- CaSn3S4 (Cmmm): r²SCAN bulk modulus 59 GPa
- RhPt3Sb4 (P2/m, no. 10): r²SCAN bulk modulus 141 GPa
- CaAg4ZnIn2 (R-3m): r²SCAN bulk modulus 56 GPa
- BaPt4In6 (I-42m): r²SCAN bulk modulus 98 GPa
- Y3Pd4As4 (Immm): r²SCAN bulk modulus 116 GPa
- HfPTe (Immm): r²SCAN bulk modulus 79 GPa
- V5Ge3 (I4/mcm, no. 140): r²SCAN bulk modulus 143 GPa
- C2H4K2N8O2 (P21/c): r2SCAN+rVV10 bulk modulus 29 GPa
- Co2MnS4 (Imma, no. 74): r²SCAN bulk modulus 85 GPa
- Zr3Ni6Ga2 (Im-3m): r²SCAN bulk modulus 162 GPa
- CoIrGe4 (P4/mmm, no. 123): r²SCAN bulk modulus 147 GPa
- Sm3FeAlS7 (P63, no. 173): r²SCAN bulk modulus 66 GPa
- La2Ni3PtGe4 (P-4m2, no. 115): r²SCAN bulk modulus 125 GPa
- Th7Os3 (P63mc, no. 186): r²SCAN bulk modulus 81 GPa
- Y6Sb2TeSe3 (C2/m, no. 12): r2SCAN+rVV10 bulk modulus 75 GPa
- AgMnF6 (P-1, no. 2): r2SCAN+U bulk modulus 34 GPa
- C10H10Na2O8S2 (P21/c, no. 14): r2SCAN+rVV10 bulk modulus 12 GPa
- Pr8CoGa3 (P63mc, no. 186): r²SCAN bulk modulus 44 GPa
- La2RhCuGe4 (Amm2, no. 38): r²SCAN bulk modulus 97 GPa
- Cs3MnH5 (I4/mcm): r²SCAN bulk modulus 12 GPa
- TiFeRhAl (F-43m): r²SCAN bulk modulus 212 GPa
- Nd5As2O10Cl (C2/m): r²SCAN bulk modulus 100 GPa
- K2Pt (Fm-3m, no. 225): r²SCAN bulk modulus 17 GPa
- AuAlSe2 (P42/m, no. 84): r2SCAN+rVV10 bulk modulus 19 GPa
- Nb3IrPt2 (P4/mmm, no. 123): r²SCAN bulk modulus 256 GPa
- Zr6C3O2N (C2/m, no. 12): r²SCAN bulk modulus 222 GPa
- Sc4InAlN2 (P-6m2, no. 187): r²SCAN bulk modulus 111 GPa
- BaCa2Zn2 (Cmmm, no. 65): r²SCAN bulk modulus 22 GPa
- NbSiO4 (I41/amd, no. 141): r²SCAN bulk modulus 218 GPa
- CoSn(PO4)2 (P21/m): r2SCAN+U bulk modulus 50 GPa
- Cu2CdGeSe2S2 (C2, no. 5): r²SCAN bulk modulus 70 GPa
- Tb2Ni5C3 (P4/mbm, no. 127): r²SCAN bulk modulus 171 GPa